Q: What does r²SCAN with HSE06 band edges give for an YRh2/SiGe(100) stack (remark: this method failed its lab check)?
A: The φBn is 0.37 eV and the φBp is 0.67 eV.

Task: estimate the r²SCAN+rVV10 result for W(110) in contact with Si-terminated Ti3SiC2(0001).
Answer: interfacial cleavage energy 4.77 J m⁻², min(W_sep, 2γ_metal) 4.77 J m⁻², equilibrium contact angle 77 ° and film–substrate separation 2.04 Å

Task: estimate the r²SCAN+rVV10 with HSE06 band edges result for Im-3m Fe(100)/Fm-3m NiO(100) (remark: this method failed a lab check: a barrier's change between two metals on one substrate).
Answer: φBn 2.12 eV and φBp 2.51 eV

Task: estimate the r²SCAN+rVV10 with HSE06 band edges result for Pm-3m HoTl(100)/P-3m1 Tm2O2S(01-11) (remark: this method failed a lab check: a barrier's change between two metals on one substrate; 4f levels left out).
Answer: φBn 0.85 eV and φBp 3.29 eV

Task: estimate the r²SCAN+rVV10 with HSE06 band edges result for P21/m NbSe3(001)/F-43m SiGe(110) (remark: this method failed a lab check: a barrier's change between two metals on one substrate).
Answer: φBn 0.39 eV and φBp 0.62 eV

Q: What does r²SCAN+rVV10 give for Pt(111) in contact with N-terminated Ta2N(11−21)?
A: The film–substrate separation is 1.73 Å.

Q: What does r²SCAN+rVV10 with HSE06 band edges give for Cm InGa3N4(010) [wurtzite (11-20)] on top of P63mc AlN(10-10)?
A: The VBO (film relative to the substrate) is 0.74 eV and the CBO (film relative to the substrate) is -2.71 eV.

Q: What does r²SCAN+rVV10 with HSE06 band edges give for P6/mmm ScB2(11-20)/I41/a SrMoO4(001) (remark: this method failed a lab check: a barrier's change between two metals on one substrate)?
A: The φBn is 0.34 eV and the φBp is 4.84 eV.